First-principles data

LuMnSi2 [I41/amd, no. 141] by DFT-r2SCAN => bulk modulus B 127 GPa
CsFe3Sb5 [P6/mmm, no. 191] by DFT-r2SCAN => heat of formation -0.1 eV atom⁻¹
BiInO3 [Pnma] by r2SCAN+rVV10 => shear modulus 62 GPa, Young's modulus of elasticity 164 GPa
Bi7Sb [R3m, no. 160] by r2SCAN+D4 => volume per atom 36 Å³/atom
Ba3U4O13 [I4/mmm] by DFT-r2SCAN => net magnetic moment μ 0.0 Bohr magnetons per atom
SiHS [Fdd2, no. 43], NM calculation by DFT-r2SCAN => volume per atom 21 Å³/atom
ScOsB2 [Pnma, no. 62] by DFT-PBE => calculated density 9.38 g/cm^3, E_hull (compound itself excluded from the hull) -45 meV per atom, cohesive energy 6.94 eV atom⁻¹, DOS at EF 0.36 per eV per atom
PtAgIn3Al [P4/nmm, no. 129] by DFT-r2SCAN => net magnetic moment μ 0.0 Bohr magnetons per atom
SrAl2P2 [P63/mmc, no. 194] by DFT-r2SCAN => volume per atom 23 Å³/atom
lithium metaantimonate (LiSbO3) [Pnna, no. 52] by DFT-r2SCAN => heat of formation -1.9 eV atom⁻¹
calcium magnesium nitride (CaMg2N2) [P-3m1, no. 164] by DFT-r2SCAN => net magnetic moment μ 0.0 Bohr magnetons per atom
Li5SrYbBi3 [I4mm, no. 107] by r2SCAN+rVV10 => calculated density 6.45 g/cm^3, cohesive energy 2.79 eV atom⁻¹
AgCdMo2F16 [P-1, no. 2] by r2SCAN+U => calculated density 3.74 g/cm^3
silver(II) sulphate (AgSO4) [C2/c, no. 15] by DFT-r2SCAN => O2 release energy 0.48 eV per molecule, mass of O2 liberated in step 1 per unit mass of starting material 3.9 %
BaPt3Zn5 [Cmcm] by r2SCAN+rVV10 => calculated density 10.38 g/cm^3, E_hull (compound itself excluded from the hull) 32 meV per atom, cohesive energy 3.79 eV atom⁻¹, DOS at EF 0.37 per eV per atom
perovskite-type rubidium niobate [Amm2, no. 38] by DFT-r2SCAN => net magnetic moment μ 0.0 Bohr magnetons per atom
Li2HfN2 [P63mc, no. 186] by DFT-r2SCAN => theoretical lowest direct bandgap 2.40 eV
TiTaC2 [R-3m, no. 166], ion: C, by: vacancy by the learned potential PET-MAD (on structures that it relaxed and DFT didn't) => carbon vacancy migration energy Em (machine-learning interatomic potential) 3.71 eV, C vacancy migration barrier for 3D diffusion (machine-learning potential) 3.79 eV
CaMn2PdO6 [Cmmm] by r2SCAN+U => calculated density 5.47 g/cm^3
KMoO3 [Pm-3m, no. 221] by DFT-r2SCAN => volume per atom 12 Å³/atom
U2Mo3Si4 [P21/c] by DFT-PBEsol => theoretical Eg 0.0 eV
OsO2F [C2221] by r2SCAN+rVV10 => net magnetic moment μ 0.0 Bohr magnetons per atom
HfAl2Ge [I4/mmm] by DFT-PBE => heat of formation -0.4 eV atom⁻¹
Li2SrOs2O7 [I4/mmm, no. 139] by DFT-r2SCAN => volume per atom 11 Å³/atom